Calculated properties

compound & space group & case & method & result & measured \\
\hline
CaPdN & No. 123 & - & r2SCAN+rVV10 & crystal density 5.54 g/cm3; formation energy with respect to competing phases 60 meV per atom; atomization energy per atom 4.47 eV/atom; density of states at the Fermi level 0.52 per eV per atom & - \\
BaCu$_2$Sb$_4$ & No. 139 & - & r2SCAN & crystal density 6.03 g/cm3; formation energy with respect to competing phases 151 meV per atom; atomization energy per atom 3.10 eV/atom; density of states at the Fermi level 0.38 per eV per atom & - \\
ZnIn2SnN4 & Pc & - & r2SCAN & crystal density 6.73 g/cm3; formation energy with respect to competing phases 4 meV per atom; atomization energy per atom 3.68 eV/atom & - \\
NbWO$_5$(ClO$_2$) & No. 1 & - & r2SCAN+rVV10 & crystal density 4.91 g/cm3; atomization energy per atom 5.49 eV/atom & - \\
CdAlBr4 & P-3 & - & r2SCAN+rVV10 & crystal density 4.12 g/cm3; formation energy with respect to competing phases -7 meV per atom; atomization energy per atom 2.94 eV/atom & - \\
Na3CoF6 & P21/c & - & r2SCAN+U & crystal density 3.31 g/cm3; formation energy with respect to competing phases -31 meV per atom & - \\
Li$_2$Al & No. 63 & - & r2SCAN & crystal density 1.37 g/cm3; formation energy with respect to competing phases -1 meV per atom; atomization energy per atom 2.42 eV/atom; density of states at the Fermi level 0.23 per eV per atom & - \\
LaBeB & No. 187 & - & r2SCAN & crystal density 5.31 g/cm3; density of states at the Fermi level 0.75 per eV per atom & - \\
CsAsTeO$_6$ & No. 149 & - & r2SCAN & crystal density 4.75 g/cm3; formation energy with respect to competing phases -40 meV per atom; atomization energy per atom 3.94 eV/atom & - \\
N-Nb$_2$O$_5$ & No. 12 & - & r2SCAN & crystal density 4.46 g/cm3; formation energy with respect to competing phases -71 meV per atom; atomization energy per atom 6.75 eV/atom & Nb2O5 (phase not stated): density 4.47 g/cm³, cohesive energy 6.79 eV per atom \\
NaBa$_4$B$_3$P$_6$ & No. 229 & - & r2SCAN & crystal density 3.24 g/cm3; formation energy with respect to competing phases 96 meV per atom; atomization energy per atom 4.25 eV/atom & - \\
Tl$_2$PbSe$_2$ & No. 166 & - & r2SCAN+rVV10 & crystal density 8.44 g/cm3; formation energy with respect to competing phases 3 meV per atom; atomization energy per atom 3.16 eV/atom & - \\
AcBO$_3$ & No. 160 & - & r2SCAN & crystal density 7.16 g/cm3; formation energy with respect to competing phases 66 meV per atom; atomization energy per atom 6.95 eV/atom & - \\
RbPtTl & No. 129 & - & r2SCAN & crystal density 7.47 g/cm3; formation energy with respect to competing phases 69 meV per atom; density of states at the Fermi level 0.32 per eV per atom & - \\
CaMoAs$_2$ & No. 194 & - & r2SCAN & crystal density 5.87 g/cm3; atomization energy per atom 4.10 eV/atom & - \\
Nb$_2$CO$_7$ & No. 38 & - & r2SCAN & crystal density 3.71 g/cm3; formation energy with respect to competing phases 97 meV per atom; atomization energy per atom 6.37 eV/atom & - \\
Pd$_2$Ga & No. 62 & - & LDA & crystal density 11.24 g/cm3; density of states at the Fermi level 0.41 per eV per atom & - \\
Sr$_3$CdZn$_5$O$_9$ & No. 9 & - & r2SCAN & crystal density 5.34 g/cm3; formation energy with respect to competing phases 38 meV per atom; atomization energy per atom 4.20 eV/atom & - \\
Ni$_7$Ga$_9$ & No. 164 & - & r2SCAN & crystal density 8.30 g/cm3; formation energy with respect to competing phases 24 meV per atom; atomization energy per atom 4.03 eV/atom; density of states at the Fermi level 0.33 per eV per atom & - \\
Ba$_2$CaUO$_6$ & No. 225 & - & r2SCAN & crystal density 6.54 g/cm3; formation energy with respect to competing phases 27 meV per atom; atomization energy per atom 6.23 eV/atom & - \\
SrTa2Cl12 & I41/a & no spin & r2SCAN+rVV10 & crystal density 3.12 g/cm3; atomization energy per atom 4.15 eV/atom & - \\
Sr$_3$In$_2$P$_4$ & No. 58 & - & r2SCAN+rVV10 & crystal density 4.27 g/cm3; formation energy with respect to competing phases -12 meV per atom; atomization energy per atom 3.84 eV/atom & density 4.28 g/cm³ (orthorhombic, X-ray density) \\
Ti2O3F2·4H2O & C2/m & - & r2SCAN+rVV10 & crystal density 2.41 g/cm3; atomization energy per atom 4.57 eV/atom & - \\
NaLaOsH$_6$ & No. 156 & - & r2SCAN+rVV10 & crystal density 6.37 g/cm3; formation energy with respect to competing phases -32 meV per atom & - \\
Mn$_3$GaB & No. 221 & - & r2SCAN & crystal density 6.24 g/cm3; formation energy with respect to competing phases 151 meV per atom; atomization energy per atom 3.89 eV/atom; density of states at the Fermi level 0.40 per eV per atom & - \\
W$_2$MnB$_2$ & No. 127 & - & r2SCAN & crystal density 13.91 g/cm3; formation energy with respect to competing phases -55 meV per atom; atomization energy per atom 6.74 eV/atom; density of states at the Fermi level 0.33 per eV per atom & - \\
Sb$_2$Po$_2$Se & No. 166 & - & rev-vdW-DF2 & crystal density 7.55 g/cm3; formation energy with respect to competing phases -6 meV per atom; density of states at the Fermi level 0.00 per eV per atom & - \\
Hg3ZrTe2Br6 & P21/c & - & r2SCAN+rVV10 & crystal density 6.00 g/cm3; formation energy with respect to competing phases -19 meV per atom; atomization energy per atom 2.76 eV/atom & - \\
Ba$_2$CuPtF$_2$ & No. 160 & - & r2SCAN & crystal density 7.05 g/cm3; atomization energy per atom 4.85 eV/atom; density of states at the Fermi level 0.182 per eV per atom & - \\
CsRbPdC$_2$ & No. 31 & - & r2SCAN+rVV10 & crystal density 4.25 g/cm3 & - \\
CdSbSe$_2$I & No. 160 & - & r2SCAN & crystal density 5.74 g/cm3; formation energy with respect to competing phases 45 meV per atom; atomization energy per atom 2.46 eV/atom & - \\
Lu$_2$Te$_3$ & No. 70 & - & r2SCAN+rVV10 & crystal density 7.49 g/cm3; atomization energy per atom 4.89 eV/atom & density 7.8 g/cm³ (orthorhombic, 298 K) \\